W in Im-3m, under a constant hydrostatic pressure of 4 GPa, in shear on (112) along [-1-11], other stresses relaxed, stress and strain counted from the hydrostatic state by r2SCAN meta-GGA -> ΔV/V0 at shear strain γ = 1.4% 0.0 %, ΔV/V0 at shear strain γ = 3.5% 0.0 %, ΔV/V0 at shear strain γ = 7% 0.2 %, ΔV/V0 at shear strain γ = 10.5% 0.4 %, ΔV/V0 at shear strain γ = 14% 0.7 %, ΔV/V0 at shear strain γ = 17.5% 1.0 %
TaC in Fm-3m, in tension along [100], other stresses relaxed by r2SCAN meta-GGA -> volumetric strain at a tensile strain of 1% 0.7 %, volumetric strain at a tensile strain of 2.5% 1.8 %, volumetric strain at a tensile strain of 5% 3.5 %
Ir (iridium) in Fm-3m, cubic, relaxed [100] tensile loading at a fixed hydrostatic pressure of 4 GPa, with the pressurized crystal as the stress and strain reference by r2SCAN meta-GGA (remark: past the first instability in r2SCAN) -> volumetric strain at a tensile strain of 12.5% 6.2 %, volumetric strain at a tensile strain of 15% 7.4 %, volumetric strain at a tensile strain of 17.5% 8.6 %, volumetric strain at a tensile strain of 20% 9.8 %, volumetric strain at a tensile strain of 22.5% 11.0 %, volumetric strain at a tensile strain of 25% 12.3 %
Si (silicon) in Fd-3m, cubic, relaxed [111] tensile loading at a fixed hydrostatic pressure of 4 GPa, with the pressurized crystal as the stress and strain reference by r2SCAN meta-GGA -> volumetric strain at a tensile strain of 1% 0.6 %, volumetric strain at a tensile strain of 2.5% 1.5 %, volumetric strain at a tensile strain of 5% 3.1 %, volumetric strain at a tensile strain of 7.5% 4.8 %, volumetric strain at a tensile strain of 10% 6.6 %, volumetric strain at a tensile strain of 12.5% 8.4 %
Al (aluminum) in Fm-3m, cubic, uniaxial strain ⊥ (100), zero transverse strain by r2SCAN meta-GGA (remark: past the first instability in r2SCAN) -> volumetric strain at a tensile strain of 24% 24.0 %, volumetric strain at a tensile strain of 27% 27.0 %, volumetric strain at a tensile strain of 30% 30.0 %, volumetric strain at a tensile strain of 33% 33.0 %, volumetric strain at a tensile strain of 36% 36.0 %
LiNbO3 in R3c, LiNbO3-type structure, in shear on (0001) along [-1100], other stresses relaxed by r2SCAN meta-GGA -> ΔV/V0 at shear strain γ = 1.4% 0.0 %, ΔV/V0 at shear strain γ = 3.5% 0.1 %, ΔV/V0 at shear strain γ = 7% 0.6 %, ΔV/V0 at shear strain γ = 10.5% 1.3 %, ΔV/V0 at shear strain γ = 14% 2.3 %, ΔV/V0 at shear strain γ = 17.5% 3.7 %
WC (tungsten carbide) in P-6m2, hexagonal, WC-type, uniaxial tension along [2-1-10], other stress components relaxed by r2SCAN meta-GGA -> volumetric strain at a tensile strain of 1% 0.6 %, volumetric strain at a tensile strain of 2.5% 1.4 %, volumetric strain at a tensile strain of 5% 2.8 %, volumetric strain at a tensile strain of 7.5% 4.2 %, volumetric strain at a tensile strain of 10% 5.6 %, volumetric strain at a tensile strain of 12.5% 6.9 %
BN (boron nitride) in F-43m, cubic, tensile axis ∥ [110], all other σij = 0 by r2SCAN meta-GGA (remark: past the first instability in r2SCAN) -> volumetric strain at a tensile strain of 15% 11.5 %, volumetric strain at a tensile strain of 17.5% 13.4 %, volumetric strain at a tensile strain of 20% 15.3 %, volumetric strain at a tensile strain of 22.5% 17.3 %, volumetric strain at a tensile strain of 25% 19.3 %, volumetric strain at a tensile strain of 27.5% 21.3 %
MgO (magnesium oxide) in Fm-3m, cubic, pure shear stress on the (110) plane in the [1-10] direction by r2SCAN meta-GGA (remark: past the first instability in r2SCAN) -> ΔV/V0 at shear strain γ = 17.5% 4.5 %, ΔV/V0 at shear strain γ = 21% 6.3 %, ΔV/V0 at shear strain γ = 24.5% 8.3 %, ΔV/V0 at shear strain γ = 28% 10.4 %, ΔV/V0 at shear strain γ = 31.5% 12.7 %
CoSi2 (cobalt disilicide) in Fm-3m, cubic, fluorite lattice, [100] tensile loading under constant 4 GPa hydrostatic confinement, all other strains free to relax, stress and strain as increments from the hydrostatic preload by r2SCAN meta-GGA (remark: run without spin, though a magnetic state lies lower at the highest stress) -> volumetric strain at a tensile strain of 1% 0.2 %, volumetric strain at a tensile strain of 2.5% 0.6 %, volumetric strain at a tensile strain of 5% 1.2 %, volumetric strain at a tensile strain of 7.5% 1.8 %, volumetric strain at a tensile strain of 10% 2.5 %, volumetric strain at a tensile strain of 12.5% 3.1 %
Cu (copper) in Fm-3m, cubic, (100) equi-biaxial tensile straining with free Poisson relaxation perpendicular to the plane by r2SCAN meta-GGA -> volumetric strain under a biaxial strain of 0.8% 0.4 %, volumetric strain under a biaxial strain of 2% 1.0 %, volumetric strain under a biaxial strain of 4% 1.6 %, volumetric strain under a biaxial strain of 5% 1.7 %, volumetric strain under a biaxial strain of 6% 1.8 %, volumetric strain under a biaxial strain of 8% 1.5 %
RuAl in Pm-3m, in biaxial tension in (111), equal strains in the plane, free along its normal by r2SCAN meta-GGA (remark: run without spin, though a magnetic state lies lower at the highest stress) -> volumetric strain under a biaxial strain of 0.8% 1.1 %, volumetric strain under a biaxial strain of 2% 2.8 %, volumetric strain under a biaxial strain of 4% 5.8 %, volumetric strain under a biaxial strain of 6% 9.1 %, volumetric strain under a biaxial strain of 8% 12.5 %
InAs (indium arsenide) in F-43m, cubic, tensile axis ∥ [110], all other σij = 0 by r2SCAN meta-GGA -> volumetric strain at a tensile strain of 1% 0.4 %, volumetric strain at a tensile strain of 2.5% 1.0 %, volumetric strain at a tensile strain of 5% 2.0 %, volumetric strain at a tensile strain of 7.5% 2.9 %, volumetric strain at a tensile strain of 10% 3.7 %, volumetric strain at a tensile strain of 12.5% 4.3 %
Ge (germanium) in Fd-3m, cubic, tensile axis ∥ [110], all other σij = 0 by r2SCAN meta-GGA -> volumetric strain at a tensile strain of 30% 5.5 %
Nb (niobium) in Im-3m, cubic, pure shear stress on the (123) plane in the [11-1] direction by r2SCAN meta-GGA (remark: the structure may change to another form before the highest stress) -> ΔV/V0 at shear strain γ = 1.92% 0.0 %, ΔV/V0 at shear strain γ = 2.4% 0.0 %, ΔV/V0 at shear strain γ = 3.5% 0.1 %, ΔV/V0 at shear strain γ = 7% 0.1 %, ΔV/V0 at shear strain γ = 10.5% 0.2 %, ΔV/V0 at shear strain γ = 14% 0.4 %
BAs (boron arsenide) in F-43m, cubic, tensile axis ∥ [100], all other σij = 0 by r2SCAN meta-GGA -> volumetric strain at a tensile strain of 30% 27.5 %, volumetric strain at a tensile strain of 32.5% 29.8 %, volumetric strain at a tensile strain of 35% 32.3 %, volumetric strain at a tensile strain of 37.5% 33.7 %